Simulation summary

MACE-MPA-0 (machine-learned potential) run on monoclinic Ti3GeO8 in Cm, No. 8, neutral O vacancy (VO) (site 6 of 8), pure-element reservoirs, 36-atom supercell finished: E_f = 3.92 eV
MACE-MPA-0 (machine-learned potential) run on CdHg4S5 in I-4m2, (100) surface, 8.5 Å film finished: surface energy σ = 0.18 J m-2
MACE-MPA-0 (machine-learned potential) run on cubic Zn4TeSe3 in P-43m, No. 215 finished: volume per atom = 25.3 Å³ per atom
HSE06 hybrid DFT run on GeIn3SbSe7 in P3m1, neutral Se vacancy (site 4 of 7), 36-atom cell finished: calculated max. energy gap near E_F = 0.342 eV
DFT-LDA run on tetragonal K2TaNbO6 (potassium tantalum niobium oxide) in P4/mmm, No. 123, Ti at the Ta position (TiTa), sublattice concentration 1/4 finished: cell length a = 3.951 angstrom, unit-cell parameter c = 7.902 angstrom, average nearest-neighbor distance at the 6-coordinate dopant site = 1.971 angstrom, volume change per atom = -0.643 %
PET-MAD-S 1.6 (machine-learned potential) run on trigonal InAlN2 (indium aluminum nitride) in P3m1, No. 156 finished: volume per atom = 12.9 Å³ per atom
DFT (PBEsol) run on rhombohedral InAlPSb in R3m, No. 160, Ge at the Sb position (GeSb), 25% Ge doping finished: D(E) averaged from about 0.4 eV below to about 0.4 eV above E_F = 0.143 states/eV per atom
HSE06@PBE run on cubic LiI (lithium iodide) in Fm-3m, No. 225 finished: calculated direct gap E_g,dir = 5.193 eV; vs experiment: band gap 5.9 eV
AM05 run on orthorhombic BaSrPb2O6 (barium strontium lead oxide) in Imm2, No. 44 finished: heat of formation = -1.69 eV per atom
PET-OMat-S+D3(BJ) (machine-learned potential) run on monoclinic Al3InP2AsSb in Pm, No. 6 finished: bulk modulus B_0 = 67 GPa
DFT (PBE) run on rhombohedral LiSbTe2 in R-3m, No. 166, (11-20)-oriented surface, 8.5 Å thick film finished: calculated VBM–CBM gap = 0.61 eV
DFT (PBEsol) run on rhombohedral CdZnSSe in R3m, No. 160, (11-20)-oriented surface, 8.0 Å thick film finished: conduction band minimum below the vacuum level = 4.09 eV